DFT results

| crystal | space group | case | method | calculated minimum direct band gap [eV] |
|---|---|---|---|---|
| ordered Ge0.25Si0.75(11-20) slab | R3m | d_slab = 7.8 Å, hydrogen termination | HSE06@PBE | 1.824 |